{"compound": "gas-phase reaction Ru(CO)4(OH2) → Ru(CO)4 + H2O", "method": "PBE0-D3(BJ)", "remark": "this method missed its lab check", "bond-breaking enthalpy at 298 K [kJ mol⁻¹]": 27.3}
{"compound": "gas-phase reaction NiCl2(C2H4) → NiCl2 + C2H4", "method": "CCSD(T)//PBE0-D3(BJ)", "remark": "the program warned about an electronic state", "bond-breaking enthalpy at 298 K [kJ mol⁻¹]": 61.3}